DFT results

[HSE06] NaLiSc₂S₄ (space group P3m1, trigonal): calculated band gap = 2.52 eV